First-principles data

compound, system, method, remark, result
clean (0001) facet of Ru, "reaction HfCp(NMe2)3 → C11H22HfN3* + H* (by C-H scission; HfCp(NMe2)3 = (cyclopentadienyl)tris(dimethylamido)hafnium) at a full inhibitor layer of benzenethiol (bound by PhSH → C6H5* + S* + ½ H2; 1.9 per nm²), 1.57 nm² slab cell, gas phase at 10 Pa", transition-state theory on optB88-vdW//r²SCAN+rVV10, "not checked against measurements; a product has no bond to the surface, and might desorb; the inhibitors move aside, over an unknown barrier; with estimated vibrations", log10 of the reverse rate constant in s⁻¹ (250 °C) 5.9
surface reaction MoI(ads) → Mo(ads) + I(ads) on Mo(110), -, RPBE//rev-vdW-DF2, -, activation barrier from the adsorbed reactant 0.11 eV